We ran HSE06 on r2SCAN geometries on an H atom (neighbours In at 1.82 Å (which has 4 O), In at 1.93 Å (5 O); nearest O at 2.54 and 2.61 Å) at an O vacancy holding two H (charge 0; as one H on metal and a hydroxyl; the missing O was bonded to 3 In; nearest metals In at 2.0 Å, In at 2.1 Å, In at 2.3 Å, Zn at 3.0 Å and Zn at 3.2 Å) in InGaZnO$_4$ in the amorphous state (remark: such values missed their lab check, which had only other elements; a learned potential made the glass; it may ionize in a larger cell; includes a lasting rearrangement of the glass) and found that its quadrupole coupling C_Q of ²H is 0.065 MHz and its field-gradient asymmetry η is 0.18.
We ran rev-vdW-DF2//r2SCAN+rVV10 on amorphous SiO$_2$ with 2.1 OSiMe3 and 2.1 OH per nm², with adsorbed MoCl$_5$ (coverage 0.69 × 10¹⁴ cm⁻², molecular state) (remark: not checked against measurements; distant slab atoms move, so it may depend on the cell's size; one small patch, and a learned potential made the glass; the surface is metastable, as it has a lower form) and found that its adsorption energy (negative if bound) is -0.63 eV.
We ran r2SCAN on C at an interstitial site near the interface between (1-100)-oriented 4H-SiC and its SiO$_2$ overlayer (0.1 Å into the amorphous SiO2 from interface 1, bonded to 1 C + 1 O + 1 Si at charge +2, bonded to 1 C + 3 Si at charge -2) (remark: one site in one model; one charge is only metastable; the same calculation in HSE06 missed its lab check) and found that its transition level above valence band of 4H-SiC (-1/-2) is 3.00 eV.
We ran r2SCAN on a P dopant on a Zn site (P$_{Zn}$) in wurtzite ZnO (charge +3, C3v symmetry, local vibrational mode: the 2nd highest of 3 found about its light atoms, mainly a stretch of O-P) (remark: its lab check passed, but had no case like this; further local modes may be missing) and found that its isotope shift of the harmonic wavenumber (¹⁸O in place of ¹⁶O at an O 1.57 Å from the defect's P) is -14.7 cm-1.
We ran HSE06 on Ga on Si's site next to Zn on Si's site in diamond cubic Si (Fd-3m) (charge 0, spin 1/2, about Cs symmetry, nucleus: Ga with 3 Si at 2.36 to 2.38 Å, part of the defect, 4.12 Å from the atom with the most spin) (remark: probably depends on the cell's size; the isotropic part lacks core polarization) and found that its principal ⁶⁹Ga hyperfine value (smallest in size) is -3.98 MHz, its principal ⁶⁹Ga hyperfine value (middle in size) is -20.6 MHz and its principal ⁶⁹Ga hyperfine value (largest in size) is -26.8 MHz.
When IrCl* → Ir* + Cl* on I-precovered Ir(111) (5.8 I/nm²) (periodic surface cell of 1.03 square nanometres) is calculated with rev-vdW-DF2, the Ir-Cl distance in the transition state (breaking bond) is 2.77 Å, the magnitude of the transition state's imaginary frequency (rigid slab) is 72 cm-1, the net Bader charge on the adsorbate in the transition state is -0.38 e and the zero-point correction to the forward barrier is -0.01 eV.
We ran B3LYP-D4/C-PCM with 12 explicit outer waters on [In(CH$_3$S)(H$_2$O)$_5$]²⁺(aq) (octahedral, singlet, ligand bound by 1 thiol S; ligand, in any protonation state: methanethiolate) and found that its mean bond length from In to the ligand's thiol S is 2.477 Å, its mean bond length from In to water is 2.254 Å, its number of hydrogen bonds donated to the outer waters is 10 and its number of hydrogen bonds accepted from the outer waters is 4.
When a native Si interstitial (Si$_{i}$) in zincblende SiGe (F-43m, no. 216) (atomically ordered alloy, global-minimum geometry for each charge state q) is calculated with DD-r2SCAN (remark: not checked against measurements), the transition level above valence band (+2/0) is 0.37 eV, the pressure coefficient of the transition level's height above the valence band (+2/0) is -3 meV/GPa and the pressure coefficient of the transition level's depth below the conduction band (+2/0) is -14 meV/GPa.
We ran r2SCAN+rVV10 on the reaction RuCp2 → Ru(C5H5)* + C5H5* (dissociative adsorption) on clean ruthenium (0001) surface (1.01 nm² simulation cell) (remark: crowded by its periodic images; the saddle covers only a later part of the step; the saddle may be that of another motion) and found that its zero-point correction to the activation barrier (from the start of the path) is -0.03 eV and its zero-point correction to the transition-state energy (relative to the separated reactants) is -0.15 eV.
We ran ωB97M-V//r2SCAN+rVV10 on the reaction GaCl3(g) + H* → GaCl2* + HCl(g) (exchange with a surface group; the molecule's Cl atom bonds to the surface group's H atom, and the rest of the molecule stays on the surface) at a surface Al atom on H-covered AlN(0001) (H on three top atoms in four, 1.00 nm² cell) (remark: not checked against measurements) and found that its activation barrier (from the adsorbed state) is 1.96 eV and its transition-state energy (relative to the separated reactants) is -0.20 eV.
When the reaction Ru(cyclo[CCHCHCHCHCH])* → Ru* + cyclo[CCHCHCHCHCH]* on Ru/Si-terminated CsCl-type RuSi(110) is calculated with RPBE//rev-vdW-DF2, the activation barrier from the adsorbed reactant is 1.40 eV.
We ran r2SCAN on Pt on Si's site in β-Si3N4 (P63/m) (net spin 0 μB at charge -2 and 1 μB at charge -3) (remark: the spin is unsure; this method missed its lab check) and found that its transition level above valence band (-2/-3) is 3.00 eV and its transition level below conduction band (-2/-3) is 1.99 eV.
We ran r2SCAN on interstitial H in a non-crystalline In-Ga-Zn mixed oxide (In:Ga:Zn = 1:3:6 by moles of metal) (average of O sites with first-shell composition In1Zn2) (remark: a learned potential made the glass; not checked against measurements) and found that its energy relative to the average O site (charge +1) is -0.38 eV.
When an isolated pair of neutral Fe and W atoms (lowest electronic state found, head-on collision, by centre-of-mass energy) is calculated with scalar-relativistic MP2 (remark: not checked against measurements; lacks spin-orbit coupling, which matters here; far from CCSD(T), as second order isn't enough), the distance of closest approach (at 3 eV) is 1.400 Å, the distance of closest approach (at 10 eV) is 1.332 Å and the distance of closest approach (at 30 eV) is 1.218 Å.
When a Zn atom (bonded to 3 O at 1.88 to 1.96 Å) in amorphous In-Ga-Zn oxide (In:Ga:Zn = 1:2:1) (defect-free, quenched sample 3) is calculated with r2SCAN with semicore states (remark: such values missed their lab check; a learned potential made the glass), the quadrupole coupling C_Q of ⁶⁷Zn is 52.1 MHz.
When aqueous [In(C6H4O2)2(H2O)2]⁻ (octahedral, singlet, ligand bound by 4 phenolic O; ligand, in any protonation state: catecholate) is calculated with ωB97M-V/SMD//B3LYP-D4 with no outer waters, the Wiberg bond order from In to the ligand's phenolic O is 0.43 and the Wiberg bond order from In to water is 0.22.
We ran HSE06 on a Mg dopant on a Si site (Mg$_{Si}$) in 4H-SiC (P6$_3$mc, no. 186) (4H polytype, charge +1, spin 3/2, on the quasi-cubic site of Si, about C3v symmetry, nucleus: Si with 4 C at 1.86 to 1.90 Å, 1.86 Å from the atom with the most spin, mean of 6 alike) (remark: the isotropic part lacks core polarization) and found that its isotropic ²⁹Si hyperfine coupling a is 8.20 MHz and its axial ²⁹Si hyperfine coupling b (A∥ = a + 2b) is -0.33 MHz.
When the CNH* → CN* + H* step on the Si-terminated IrSi(011) slab (axes b < a < c) is calculated with optB88-vdW//rev-vdW-DF2 (remark: not checked against measurements), the reaction energy (each species adsorbed separately) is 0.34 eV.
When the aqueous cleavage of the Si-Si bond of Si(OSiH3)(SiH3)(OH)-SiH3 (a cluster model of silicon with oxygen) by water (3 further explicit waters, in pure water, an alternative to the lowest path found, associative path) is calculated with r2SCAN-D4/SMD//B3LYP-D4 (remark: this method missed its lab check), the Gibbs energy barrier at 25 °C (largest rise from the reactants or any minimum reached first) is 84.1 kJ/mol.
We ran ωB97M-V without VV10//ωB97X-D3(BJ) on gaseous SCl3 (name: sulfur trichloride) (remark: not checked against measurements) and found that its mean static electronic polarizability is 11.7 Å³.
When Sb on Co's site in hcp Co (P63/mmc) is calculated with PBEsol (remark: the same calculation in RPBE missed its lab check), the relaxation volume is 7.6 Å³, the slope of the formation energy with tensile biaxial strain in the (001) plane is -152 meV/% and the slope of the formation energy with tensile strain under uniaxial stress along [100] is -45 meV/%.
When the gas-phase reaction GaMe2(iBu) → GaHMe2 + Me2C=CH2 is calculated with r2SCAN-D4//PBE0-D3(BJ) (remark: not checked against measurements), the reaction enthalpy at 298 K is 93.9 kJ/mol.
When the H interstitial (H$_{i}$) in zincblende BP (F-43m, no. 216) (in the q = -1 charge state) is calculated with HSE06 (remark: from a small supercell, whose images affect the defect strongly), the on-site force constant of H (in any direction) is 4.6 eV/Å².
We ran transition-state theory on ωB97M-V//r2SCAN+rVV10 on the reaction O-H* + HfCl4 → O-HfCl3* + HCl at a full inhibitor layer of (dimethylamino)trimethylsilane (bound by SiMe3(NMe2) + H* → SiC3H9* + C2H7N; 3.0 per nm²) on hydroxylated m-ZrO$_2$(-111) surface (4.5 bridging OH/nm²) (at a gas pressure of 10 Pa, in a 1.33 nm² simulation cell) (remark: not checked against measurements; a higher saddle may lie on the way; from a constrained structure, not a true saddle; the separated products may be too high; the true top may be higher; with estimated vibrations) and found that its log10 of the net rate per site in s⁻¹, ignoring competing reactions (150 °C) is -18.6, its log10 of the net rate per site in s⁻¹, ignoring competing reactions (250 °C) is -14.6 and its log10 of the net rate per site in s⁻¹, ignoring competing reactions (350 °C) is -11.9.
When a Ga atom (bonded to 4 O; 3.41 Å from the defect) at interstitial H (charge -1; as a hydroxyl; nearest metals In at 2.7 Å, In at 2.8 Å, In at 2.8 Å, Ga at 2.9 Å and Zn at 3.3 Å) in amorphous In-Ga-Zn-O (In:Ga:Zn = 3:1:2) is calculated with r2SCAN (remark: not checked against measurements; a learned potential made the glass; it may ionize in a larger cell; metals trap two of the electrons, and in HSE06 such forms are almost never as stable as charge +1; without the cell's charged background, about 0.2 eV higher per unit of positive charge; with the core hole its sign may differ), the initial-state Ga 1s binding-energy shift (relative to its element's mean in the defect-free film) is -0.34 eV and the initial-state Ga 1s binding-energy shift (relative to the same atom without the defect) is -0.31 eV.
We ran rev-vdW-DF2 on MoO(OH)/MoSi$_2$(110) (tetragonal phase, Mo/Si-terminated) (remark: this method missed its lab check) and found that its formation energy (against Mo(s), H2O(g) and H2(g)) is -1.35 eV.
We ran transition-state theory on optB88-vdW//r2SCAN+rVV10 on dichlorobis(cyclopentadienyl)hafnium adsorbed on amorphous HfO$_2$ surface bearing 6.7 OH groups per nm² (at a gas pressure of 10 Pa, in a 1.19 nm² simulation cell) (remark: not checked against measurements; one patch of a glass that a learned potential made) and found that its log10 of the equilibrium fractional coverage by the intact molecule, ignoring reactions (250 °C) is -0.4.
We ran harmonic transition-state theory on RPBE//rev-vdW-DF2 on *AlHI$_2$ → *AlHI + *I on the Al/Ni-terminated NiAl(110) facet and found that its log10 of the forward rate constant in s⁻¹ (200 °C) is 11.2, its log10 of the forward rate constant in s⁻¹ (300 °C) is 11.4, its log10 of the forward rate constant in s⁻¹ (400 °C) is 11.5, its log10 of the backward rate constant in s⁻¹ (300 °C, per site at unit coverages) is 10.7 and its log10 of the reaction probability per collision from the gas (300 °C) is 0.0.
We ran PBEsol ΔSCF on r2SCAN+rVV10 geometries on a surface Ti atom (bonded to 8 Si, and to O of the adsorbate; level with the adsorbate-free surface's top heavy atom) beside intact adsorbed EtOH on pristine (001) facet of C54-type TiSi$_2$ (adsorbed at an areal density of 0.64/nm²) (remark: its lab check passed, but had no case like this; the thin slab distorts; the surface is metastable, as it has a lower form) and found that its core-level Ti 2p3/2 binding-energy shift (relative to the substrate's own line) is 0.67 eV.
When the gas-phase reaction WCl5 + cyclo[OSiH2OSiH2OSiH2] → W(OSiH2OSiH2OSiH2Cl)Cl4 (second reactant: a molecular model of a siloxane ring of three Si; surface modeled: silica) is calculated with transition-state theory with Eckart tunneling on r2SCAN-D4//ωB97X-D3(BJ) (remark: not checked against measurements; strong spin-orbit coupling is left out), the log10 of the rate constant in cm³ molecule⁻¹ s⁻¹ (100 °C, high-pressure limit) is -21.4, the log10 of the rate constant in cm³ molecule⁻¹ s⁻¹ (200 °C, high-pressure limit) is -20.1, the log10 of the rate constant in cm³ molecule⁻¹ s⁻¹ (300 °C, high-pressure limit) is -19.1 and the log10 of the rate constant in cm³ molecule⁻¹ s⁻¹ (400 °C, high-pressure limit) is -18.4.
We ran rev-vdW-DF2 on the reaction CH3CCH* → CH3CC* + H* on Si-terminated NiSi2(111) (remark: not checked against measurements) and found that its reaction energy (each species adsorbed separately) is 0.74 eV.
We ran HISS on V_O + S near the interface of a-Al$_2$O$_3$ on a-InGaZnO$_4$ (1.2 Å into the a-Al$_2$O$_3$ from interface 1) (remark: one site in one model; the same calculation in HSE06 missed its lab check) and found that its transition level above valence band of amorphous InGaZnO4 (+2/0) is 1.63 eV.